Calculated properties

At the LDA+SOC level, hexagonal LaPtP in P63/mmc, hexagonal (on the lattice of LaPtAs) shows an electronic density of states near the Fermi level (within about 0.2 eV) of 0.320 states/eV per atom. According to hybrid DFT (HSE06), orthorhombic Cu2MnZrS4 in Fmm2, orthorhombic has an electron effective mass m* of 0.65 m_e. At the hybrid DFT (HSE06) level, rhombohedral BeCd3S2Se2 in R3m, rhombohedral (+1% biaxial strain in the (10-10) plane) shows a calculated min. direct gap of 1.713 eV. At the DFT (r2SCAN) level, orthorhombic Cu5Ga in Cmmm, orthorhombic (+2% biaxial strain in the (001) plane) shows a calculated energy gap of 0.00 eV. At the OFR2 level, trigonal Zr2HfC2N in P-3m1, trigonal shows a volume per atom of 12.4 Å^3/atom. At the HSEsol level, Sr2IrRuFe2Si4 in C222 (remark: doubtful) shows a largest on-site spin moment of 2.268 μ_B. At the r2SCAN+SOC level, tetragonal MgTaN2 in I41/amd, tetragonal (remark: doubtful: it includes the strain energy of another functional's geometry) shows a formation energy of -1.28 eV atom⁻¹. According to DFT (PBEsol), monoclinic Cs2Li2Cd2Se3S in C2, monoclinic has a calculated min. direct gap of 1.782 eV. According to DFT (PBEsol), TaRh2Cu in P4/mmm has a formation energy of -0.46 eV atom⁻¹. At the MS1 level, tetragonal ZrHfPt in P4/nmm, tetragonal shows a volume per atom of 19.3 Å^3/atom. According to DFT (PBEsol), tetragonal AgIn3Sb2Te2 in P-4m2, tetragonal has an elastic tensor component C44 of 22.41 GPa, a Hill-averaged Poisson ratio of 0.328, a polycrystalline longitudinal sound velocity of 3.361 km s⁻¹, a transverse elastic wave velocity in the polycrystal of 1.701 km s⁻¹ and a θD from elastic constants of 175.5 K. According to DFT (PBEsol), rhombohedral CaPdCuZn in R3m, rhombohedral has an electronic density of states near the Fermi level (within about 0.2 eV) of 0.409 states/eV per atom, an average Fermi velocity of 7.644 10⁵ m/s, a G_Hill of 27.59 GPa, a Young's modulus (Voigt–Reuss–Hill average) of 71.29 GPa, an elastic tensor component C11 of 135.4 GPa and an elastic tensor component C12 of 56.14 GPa. At the HSE12 level, NaCl-type CdSe (remark: doubtful) shows a calculated min. direct gap of 2.302 eV. Experiment gives CdSe (P63mc) a band gap of 1.8 eV (295 K). According to hybrid DFT (HSE06), tetragonal ScAuAg in I4mm, tetragonal (-1% uniaxial strain along [110]) has a calculated energy gap of 0.00 eV. According to MACE-MPA-0 (machine-learned potential), Ta4NiAl in I422 has a G_Hill of 63.89 GPa, a Young's modulus (Voigt–Reuss–Hill average) of 173.7 GPa, an elastic tensor component C11 of 303.9 GPa, an elastic tensor component C12 of 190.1 GPa, an elastic tensor component C13 of 148.0 GPa and an elastic tensor component C33 of 284.6 GPa. According to DFT (PBEsol), BaSrCa2O2Se2 in P3m1 has a volume per atom of 25.4 Å^3/atom. According to MACE-MPA-0 (machine-learned potential), tetragonal Sr2SeH2 in I4/mmm, tetragonal has a G_Hill of 23.06 GPa, a Young's modulus (Voigt–Reuss–Hill average) of 56.51 GPa, an elastic tensor component C11 of 97.50 GPa, an elastic tensor component C12 of 3.89 GPa, an elastic tensor component C13 of 11.28 GPa and an elastic tensor component C33 of 64.28 GPa. At the DFT (LDA) level, MgZrRuRh in P4mm shows a volume per atom of 15.5 Å^3/atom. According to PET-OMAD-S (machine-learned potential), tetragonal BaLa2Hg3 in P4/mmm, tetragonal (on the lattice of CaLa2Hg3) has a lowest optical phonon frequency at Γ (imaginary shown as negative) of 45.42 cm-1. At the hybrid DFT (HSE06) level, Ba2CrNbO6 in Fm-3m (remark: not the ground state) shows a volume per atom of 12.9 Å^3/atom. At the hybrid DFT (HSE06) level, trigonal SrLaAu2P2 in P-3m1, trigonal shows a volume per atom of 22.8 Å^3/atom. At the DFT (r2SCAN) level, tetragonal AlSc2Hf in P4/mmm, tetragonal shows a ρ_calc of 5.743 g/cm^3, an average nearest-neighbor distance of 3.019 Å, a unit-cell parameter a of 3.230 Å, a c-axis length of 8.189 Å and an average of the 12 shortest interatomic distances from the Al site of 3.056 Å. At the MACE-MPA-0 (machine-learned potential) level, cubic W3Ta in Pm-3n, cubic shows a formation energy of 0.11 eV atom⁻¹. At the DFT (r2SCAN) level, perovskite YRuO3 (remark: without LO-TO splitting) shows a highest phonon wavenumber at q = 0 (without LO–TO splitting) of 582 cm-1. According to DFT (PBEsol), Ir4NiSi2 in R-3m (+3% biaxial strain in the (0001) plane) (remark: without LO-TO splitting) has a highest phonon wavenumber at q = 0 (without LO–TO splitting) of 390 cm-1. According to BEEF-vdW, Sr3CaGa2 in P4/mmm has a volume per atom of 36.3 Å^3/atom. According to PET-OMAD-S (machine-learned potential), orthorhombic AgBiSF2 in Cmcm, orthorhombic (remark: without LO-TO splitting) has a highest phonon wavenumber at q = 0 (without LO–TO splitting) of 387 cm-1. According to hybrid DFT (HSE06), trigonal AuCuCoSn in P3m1, trigonal has a lowest optical phonon frequency at Γ (imaginary shown as negative) of 95.43 cm-1. According to PET-MAD-S 1.6 (machine-learned potential), rhombohedral Sc2SbTe in R3m, rhombohedral has an elastic tensor component C44 of 40.59 GPa, a Hill-averaged Poisson ratio of 0.261, a polycrystalline longitudinal sound velocity of 4.619 km s⁻¹, a transverse elastic wave velocity in the polycrystal of 2.626 km s⁻¹ and a θD from elastic constants of 293.6 K. At the DFT (LDA) level, tetragonal Mg3Sc2Os in P4/mmm, tetragonal shows an electronic density of states near the Fermi level (within about 0.2 eV) of 0.419 states/eV per atom. At the optB88-vdW level, monoclinic Ca2Sn3O8 in C2/m, monoclinic (+2% uniaxial strain along [010]) shows an energy difference ΔE with respect to the unstrained lattice of 2.644 meV/atom and a uniaxial stress (+ tensile, − compressive) of 2.935 GPa. According to HISS, tetragonal AgZn2InSe4 in I-42m, tetragonal has an electron effective mass m* of 0.13 m_e.